Calculated properties

formula	symmetry	case	theory	vacuum work function [eV]
Sc2RhZn	Fm-3m	(110) surface, 9.2 Å film	optB86b-vdW	3.74
YScAu2Ga2	P-3m1	(11-20) surface, 8.8 Å film	r²SCAN	4.33
Sb3Te2 (10-11)	R-3m	10.9 Å film	r²SCAN	4.86
AgCu5 (110)	Amm2	5.5 Å film	r²SCAN	4.47